Crystal	Symmetry	System	Theory	Remark	Result
Cr2Ga0.5Al0.5C	P63/mmc	random alloy	r²SCAN	-	energy of mixing 19.6 meV per atom; regular-solution interaction parameter 0.313 eV per shared site; net spin magnetic moment per atom 0.00 μB per atom; density 5.76 g/cm3; deviation from Vegard's law, (V − V_Vegard)/V_Vegard 2.4 %
LuNi0.5Fe0.5O3	Pnma	random alloy	r²SCAN+U	-	energy of mixing 16.9 meV per atom; regular-solution interaction parameter 0.337 eV per shared site; net spin magnetic moment per atom 0.60 μB per atom; density 8.73 g/cm3; deviation from Vegard's law, (V − V_Vegard)/V_Vegard 0.4 %
CuGa(S₀.₆₂₅Se₀.₃₇₅)₂	I4̄2d, tetragonal	random substitutional alloy	r²SCAN	-	energy of mixing 7.5 meV per atom; regular-solution interaction parameter 0.064 eV per shared site; density 4.89 g/cm3; deviation from Vegard's law, (V − V_Vegard)/V_Vegard -0.1 %
AgIn0.5Al0.5Te2	I-42d	random alloy	r²SCAN+rVV10	-	energy of mixing 2.5 meV per atom; regular-solution interaction parameter 0.040 eV per shared site; density 5.67 g/cm3; deviation from Vegard's law, (V − V_Vegard)/V_Vegard -0.1 %
Co₀.₅Ga₀.₅Pt₃	Pm3̄m, cubic	random substitutional alloy	r²SCAN	-	energy of mixing 17.2 meV per atom; regular-solution interaction parameter 0.275 eV per shared site; net spin magnetic moment per atom 0.42 μB per atom; density 18.3 g/cm3; deviation from Vegard's law, (V − V_Vegard)/V_Vegard 0.2 %
(Lu₀.₇₅Ho₀.₂₅)₂Ge₂O₇	P4₁2₁2, tetragonal	random substitutional alloy	r²SCAN	-	energy of mixing 0.2 meV per atom; regular-solution interaction parameter 0.006 eV per shared site; density 7.18 g/cm3; deviation from Vegard's law, (V − V_Vegard)/V_Vegard 0.0 %
La₀.₄₇₆Nd₀.₅₂₄AlO₃	Pm3̄m, cubic	random substitutional alloy	r²SCAN	-	energy of mixing -0.9 meV per atom; regular-solution interaction parameter -0.019 eV per shared site; density 6.72 g/cm3; deviation from Vegard's law, (V − V_Vegard)/V_Vegard 0.3 %
(La₀.₇₅Dy₀.₂₅)₂O₃	Ia3̄, cubic	random substitutional alloy	r²SCAN	-	energy of mixing 19.4 meV per atom; regular-solution interaction parameter 0.259 eV per shared site; density 6.42 g/cm3; deviation from Vegard's law, (V − V_Vegard)/V_Vegard -0.1 %
Fe₀.₂₅La₀.₇₅Pd₃	Pm3̄m, cubic	random substitutional alloy	r²SCAN	-	energy of mixing 36.5 meV per atom; regular-solution interaction parameter 0.779 eV per shared site; net spin magnetic moment per atom 0.26 μB per atom; density 10.36 g/cm3; deviation from Vegard's law, (V − V_Vegard)/V_Vegard 0.6 %
V₂.₂₅Ti₀.₇₅O₅	P1̄, triclinic	random substitutional alloy	r²SCAN+U	The cell didn't keep the structure that is given, since the atoms of one kind of site moved 0.08 Å together, so its values are those of a distorted form	energy of mixing -38.8 meV per atom; regular-solution interaction parameter -0.551 eV per shared site; net spin magnetic moment per atom 0.53 μB per atom; density 4.57 g/cm3; deviation from Vegard's law, (V − V_Vegard)/V_Vegard 0.2 %
CuIn₀.₁₂₅B₀.₈₇₅Se₂	I4̄2d, tetragonal	random substitutional alloy	r²SCAN	-	energy of mixing 32.8 meV per atom; regular-solution interaction parameter 1.200 eV per shared site; density 5.73 g/cm3; deviation from Vegard's law, (V − V_Vegard)/V_Vegard 0.1 %
AgAl(S₀.₈₉₆Se₀.₁₀₄)₂	I4̄2d, tetragonal	random substitutional alloy	r²SCAN	-	energy of mixing 2.1 meV per atom; regular-solution interaction parameter 0.045 eV per shared site; density 4.02 g/cm3; deviation from Vegard's law, (V − V_Vegard)/V_Vegard -0.1 %
Cu2ZnSn0.875Ge0.125S4	Pmn21	random alloy	r²SCAN	-	energy of mixing 1.5 meV per atom; regular-solution interaction parameter 0.107 eV per shared site; density 4.58 g/cm3; deviation from Vegard's law, (V − V_Vegard)/V_Vegard 0.0 %
Sc5Si0.75Ga2.25	P63/mcm	random alloy	r²SCAN	-	energy of mixing -7.9 meV per atom; regular-solution interaction parameter -0.113 eV per shared site; density 4.06 g/cm3; deviation from Vegard's law, (V − V_Vegard)/V_Vegard -0.3 %
Si₀.₉₆₇Nb₀.₀₃₃C	F4̄3m, cubic	random substitutional alloy	r²SCAN	-	energy of mixing 48.1 meV per atom; regular-solution interaction parameter 2.987 eV per shared site; net spin magnetic moment per atom 0.01 μB per atom; density 3.35 g/cm3; deviation from Vegard's law, (V − V_Vegard)/V_Vegard 0.2 %
(Bi₀.₁As₀.₉)₂Te₃	R3̄m, rhombohedral	random substitutional alloy	r²SCAN+rVV10	-	energy of mixing 3.9 meV per atom; regular-solution interaction parameter 0.108 eV per shared site; density 6.27 g/cm3; deviation from Vegard's law, (V − V_Vegard)/V_Vegard 2.3 %
Sr₃V₁.₅P₀.₅O₈	R3̄m, rhombohedral	random substitutional alloy	r²SCAN	-	energy of mixing 1.9 meV per atom; regular-solution interaction parameter 0.066 eV per shared site; density 4.49 g/cm3; deviation from Vegard's law, (V − V_Vegard)/V_Vegard 0.1 %
GeTeSe (37.8% Se)	R3m, rhombohedral	random substitutional alloy	r²SCAN+rVV10	-	energy of mixing 11.1 meV per atom; regular-solution interaction parameter 0.094 eV per shared site; density 5.86 g/cm3; deviation from Vegard's law, (V − V_Vegard)/V_Vegard 1.0 %
Y3Ru0.75Rh0.25	Pnma	random alloy	r²SCAN	-	energy of mixing 1.7 meV per atom; regular-solution interaction parameter 0.036 eV per shared site; net spin magnetic moment per atom 0.00 μB per atom; density 5.67 g/cm3; deviation from Vegard's law, (V − V_Vegard)/V_Vegard 0.0 %
Hf₂Ge₀.₇₅Si₀.₂₅	I4/mcm, tetragonal	random substitutional alloy	r²SCAN	-	energy of mixing 0.7 meV per atom; regular-solution interaction parameter 0.012 eV per shared site; density 12.17 g/cm3; deviation from Vegard's law, (V − V_Vegard)/V_Vegard 0.0 %
Ga₀.₇₃₃Au₀.₂₆₇Sb	F4̄3m, cubic	random substitutional alloy	r²SCAN+rVV10	Its Au was calculated without spin, though such an ion may have a moment. In our three tests the state with spin was the lower, so these values may be a wrong state's	energy of mixing 26.5 meV per atom; regular-solution interaction parameter 0.271 eV per shared site; density 6.59 g/cm3; deviation from Vegard's law, (V − V_Vegard)/V_Vegard -0.1 %
ZnCdTe (50% Zn)	P6₃mc, hexagonal	random substitutional alloy	r²SCAN+rVV10	-	energy of mixing 10.1 meV per atom; regular-solution interaction parameter 0.081 eV per shared site; density 5.76 g/cm3; deviation from Vegard's law, (V − V_Vegard)/V_Vegard -0.2 %
Ni₀.₅Zn₀.₅WO₄	P2/c, monoclinic	random substitutional alloy	r²SCAN+U	-	energy of mixing 0.6 meV per atom; regular-solution interaction parameter 0.015 eV per shared site; net spin magnetic moment per atom 0.00 μB per atom; density 7.91 g/cm3; deviation from Vegard's law, (V − V_Vegard)/V_Vegard 0.0 %
V1.5Nb0.5O5	C2/c	random alloy	r²SCAN	-	energy of mixing 8.9 meV per atom; regular-solution interaction parameter 0.166 eV per shared site; density 4.48 g/cm3; deviation from Vegard's law, (V − V_Vegard)/V_Vegard 0.8 %